First-principles data

Q: What does DFT-HSE06 give for a (010)-oriented film of InPt₅ (~12 Å thick, outermost Pt replaced by Ni)?
A: The density of states N(E) averaged over approximately EF ± 0.2 eV is 0.292 states/eV per atom, the degree of spin polarisation around EF is 12.04 % and the maximum local spin moment is 0.938 Bohr magnetons.